Computed values

With r2SCAN+rVV10, we obtain for α-B6O (0001) grown on trigonal SrMg2Sb2 (0001) a work per unit area to separate the interface into two free surfaces of 1.46 J m-2, a minimum distance across the interface d_min of 2.21 Å and an interface dipole potential of 1.46 eV.
Calculations on tetragonal Ta2Se (001) grown on cubic TiC (100) with r2SCAN+rVV10 yield a work per unit area to separate the interface into two free surfaces of 0.563 J m-2, a minimum distance across the interface d_min of 3.15 Å and a contact potential difference V_CPD of -0.728 eV.
With r2SCAN+rVV10, we obtain for body-centered cubic Ta (100) grown on orthorhombic YF3 (010), coincidence cell 2 (remark: this method failed a lab check: work of separation) a work per unit area to separate the interface into two free surfaces of 0.914 J m-2.
With r2SCAN+rVV10, we obtain for hexagonal Zr (0001) grown on hexagonal Ru (0001), coincidence cell 2 a work per unit area to separate the interface into two free surfaces of 5.09 J m-2, a minimum distance across the interface d_min of 2.47 Å and a contact potential difference V_CPD of -0.758 eV.
Calculations on trigonal HfS2 (0001) grown on orthorhombic RuSb2 (010), coincidence cell 2 with r2SCAN+rVV10 yield a work per unit area to separate the interface into two free surfaces of 0.308 J m-2, a minimum distance across the interface d_min of 3.40 Å and an interface dipole potential of 0.368 eV.
With r2SCAN+rVV10, we obtain for Cmcm Zr3AlN(010) on Fm-3m TaN(100), fit 2 a work per unit area to separate the interface into two free surfaces of 3.58 J m-2, a minimum distance across the interface d_min of 2.19 Å and a contact potential difference V_CPD of 1.07 eV.
Calculations on B3 AlSb (110) grown on orthorhombic CaTiO3 (001), coincidence cell 2 with r2SCAN+rVV10 yield a work per unit area to separate the interface into two free surfaces of 0.877 J m-2, a minimum distance across the interface d_min of 1.78 Å and an interface dipole potential of 1.44 eV.
Calculations on hexagonal ZnO (11-20) grown on anosovite-type Ta3N5 (001), coincidence cell 2 with r2SCAN+rVV10 yield a work per unit area to separate the interface into two free surfaces of 1.59 J m-2, a minimum distance across the interface d_min of 1.97 Å and an interface dipole potential of 0.489 eV.
With r2SCAN+rVV10, we obtain for Pm-3m FeNi3(100) on Fd-3m MgSc2S4(100) (remark: this method failed a lab check: work of separation) a work per unit area to separate the interface into two free surfaces of 1.90 J m-2.
Calculations on Pm-3m KMgH3(110) on F-43m InP(110) with r2SCAN+rVV10 yield a work per unit area to separate the interface into two free surfaces of 0.980 J m-2, a minimum distance across the interface d_min of 1.90 Å and an interface dipole potential of -1.16 eV.
With r2SCAN+rVV10, we obtain for cubic MgPd (100) grown on trigonal CaMg2Bi2 (0001) (remark: this method failed a lab check: work of separation) a work per unit area to separate the interface into two free surfaces of 1.99 J m-2.
Calculations on hexagonal NbSe2 (0001) grown on orthorhombic Rb2ZnCl4 (001) with r2SCAN+rVV10 (remark: this method failed a lab check: work of separation) yield a work per unit area to separate the interface into two free surfaces of 0.238 J m-2.
With r2SCAN+rVV10, we obtain for cubic ScAl3 (110) grown on monoclinic TiS3 (001) (remark: this method failed a lab check: work of separation) a work per unit area to separate the interface into two free surfaces of 1.79 J m-2.
Calculations on P63/mmc Ho(10-10) on Aem2 Ta3S2(010) with r2SCAN+rVV10 yield a work per unit area to separate the interface into two free surfaces of 2.26 J m-2, a minimum distance across the interface d_min of 2.62 Å and a contact potential difference V_CPD of -1.43 eV.
With r2SCAN+rVV10, we obtain for P63/mmc Ti2InN(0001) on Pm-3m Ba3SnO(100), fit 3 a work per unit area to separate the interface into two free surfaces of 1.98 J m-2, a minimum distance across the interface d_min of 2.69 Å and a contact potential difference V_CPD of 1.82 eV.
Calculations on tetragonal Sr2TiO4 (110) grown on monoclinic MgWO4 (010) with r2SCAN+rVV10 yield a work per unit area to separate the interface into two free surfaces of 0.995 J m-2, a minimum distance across the interface d_min of 1.95 Å and an interface dipole potential of -0.550 eV.
With r2SCAN+rVV10, we obtain for trigonal BaMg2Sb2 (0001) grown on trigonal HfSe2 (0001) a work per unit area to separate the interface into two free surfaces of 0.387 J m-2, a minimum distance across the interface d_min of 2.84 Å and an interface dipole potential of -0.631 eV.
Calculations on R-3m PtCoO2(01-12) on I4/mmm WSi2(101) with r2SCAN+rVV10 yield a work per unit area to separate the interface into two free surfaces of 2.53 J m-2, a minimum distance across the interface d_min of 1.72 Å and a contact potential difference V_CPD of -0.200 eV.
Calculations on hexagonal Mg (0001) grown on hexagonal close-packed Lu (0001) with r2SCAN+rVV10 yield a work per unit area to separate the interface into two free surfaces of 2.00 J m-2, a minimum distance across the interface d_min of 3.06 Å and a contact potential difference V_CPD of 0.310 eV.
With r2SCAN+rVV10, we obtain for hexagonal GaS (0001) grown on hexagonal MoTe2 (0001), coincidence cell 2 a work per unit area to separate the interface into two free surfaces of 0.248 J m-2, a minimum distance across the interface d_min of 3.67 Å and an interface dipole potential of -0.0297 eV.
Calculations on rhombohedral InF3 (10-14) grown on rhombohedral InBO3 (10-14) with r2SCAN+rVV10 yield a work per unit area to separate the interface into two free surfaces of 2.20 J m-2, a minimum distance across the interface d_min of 2.10 Å and an interface dipole potential of 1.86 eV.
With r2SCAN+rVV10, we obtain for tetragonal TaMoN (001) grown on cubic LaS (100), coincidence cell 2 a work per unit area to separate the interface into two free surfaces of 1.17 J m-2, a minimum distance across the interface d_min of 2.70 Å and a contact potential difference V_CPD of 0.816 eV.
With r2SCAN+rVV10, we obtain for tetragonal XeF2 (110) grown on hexagonal WSe2 (0001) a work per unit area to separate the interface into two free surfaces of 0.232 J m-2, a minimum distance across the interface d_min of 3.59 Å and an interface dipole potential of -0.180 eV.
Calculations on rhombohedral RbTbS2 (0001) grown on hexagonal MoTe2 (0001) with r2SCAN+rVV10 yield a work per unit area to separate the interface into two free surfaces of 0.218 J m-2, a minimum distance across the interface d_min of 3.62 Å and an interface dipole potential of -2.19 eV.
With r2SCAN+rVV10, we obtain for trigonal SrMg2Bi2 (0001) grown on cubic Cs2SnCl6 (111) a work per unit area to separate the interface into two free surfaces of 0.690 J m-2, a minimum distance across the interface d_min of 2.33 Å and an interface dipole potential of -0.00740 eV.
Calculations on cubic ZnTe (110) grown on NaCl-type NdN (100) with r2SCAN+rVV10 yield a work per unit area to separate the interface into two free surfaces of 0.598 J m-2, a minimum distance across the interface d_min of 1.99 Å and an interface dipole potential of 1.87 eV.
With r2SCAN+rVV10, we obtain for P-43m Cu3VS4(110) on Fm-3m Xe(110) a work per unit area to separate the interface into two free surfaces of 0.352 J m-2, a minimum distance across the interface d_min of 2.58 Å and an interface dipole potential of 0.636 eV.
With r2SCAN+rVV10, we obtain for F-43m InSb(111)A on P-3m1 MgAl2C2(0001) a work per unit area to separate the interface into two free surfaces of 0.757 J m-2, a minimum distance across the interface d_min of 2.60 Å and an interface dipole potential of 0.468 eV.
With r2SCAN+rVV10, we obtain for hexagonal Ru (10-10) grown on tetragonal MgSiAs2 (110) (remark: this method failed a lab check: work of separation) a work per unit area to separate the interface into two free surfaces of 2.98 J m-2.
Calculations on monoclinic ZnSiO3 (110) grown on cubic Rb2O (100) with r2SCAN+rVV10 yield a work per unit area to separate the interface into two free surfaces of 0.417 J m-2, a minimum distance across the interface d_min of 2.75 Å and an interface dipole potential of 2.71 eV.
With r2SCAN+rVV10, we obtain for marcasite-type NiSb2 (110) grown on rhombohedral SbI3 (01-12) (remark: this method failed a lab check: work of separation) a work per unit area to separate the interface into two free surfaces of 0.572 J m-2.
With r2SCAN+rVV10, we obtain for hexagonal Ho (10-11) grown on cubic ScPtSb (110) (remark: this method failed a lab check: work of separation) a work per unit area to separate the interface into two free surfaces of 2.49 J m-2.